Computed values

DFT-PBE predicts that half-Heusler LiInSn(110) surface (11.8 Å thick film) (remark: doubtful) has a WF of 3.41 eV.
DFT-r2SCAN predicts that FeNiB<sub>2</sub>(010) surface in Pmn2<sub>1</sub>, No. 31 (20.8 Å thick film) (remark: doubtful) has a WF of 4.39 eV.
DFT-HSE06 predicts that a (001) slab of PbTe (lead monotelluride) (roughly 10 Å in thickness, outermost Pb sites occupied by Cd) (remark: doubtful: this k-mesh is coarse for a metal) has a WF of 5.62 eV.
DFT-r2SCAN gives NbMo(010) surface in Cmmm, No. 65 (9.1 Å thick film) a WF of 4.52 eV.
DFT-PBEsol gives RuNiSi<sub>2</sub>(001) surface in P2<sub>1</sub>, No. 4 (13.7 Å thick film) a WF of 4.51 eV.
DFT-PBEsol predicts that vanadium-site Mg in a sheet of VCl<sub>3</sub> (vanadium trichloride) (dopant: Mg, 25%) has a WF of 6.10 eV.
DFT-PBE predicts that a (001) slab of MgCuAl<sub>2</sub> (around 14 Å in thickness) has a WF of 4.26 eV.
DFT (LDA) predicts that rock-salt indium mononitride(001) surface (11.8 Å thick film) has a WF of 4.69 eV.
DFT-PBEsol gives the (010) surface of MgCdZn2O4 in Amm2 (3.9 Å film) a WF of 5.68 eV.
DFT-r2SCAN predicts that a (10-11) slab of TiO (titanium(II) oxide) (around 7 Å in thickness) has a WF of 3.47 eV.
DFT-r2SCAN gives a (11-20) slab of TiAl (titanium monoaluminide) in P-6m2, No. 187 (7.1 Å thick film) a WF of 3.39 eV.
DFT (LDA) gives SnSi<sub>3</sub>C<sub>4</sub>(11-20) surface in P3m1, No. 156 (4.8 Å thick film) a WF of 5.10 eV.